Compound, Case, Theory, Remark, ΔΔE_ads vs. clean surface (positive = weaker binding) [eV]
NH3 adsorbed on Ru(0001) precovered with 1.9 Me-amd per nm², "1.59 nm² cell, Me-amd: N,N'-dimethylacetamidinate", r2SCAN+rVV10//rev-vdW-DF2, the same calculation in rev-vdW-DF2 missed its lab check on clean surfaces; the clean surface's cell may differ in width, 0.27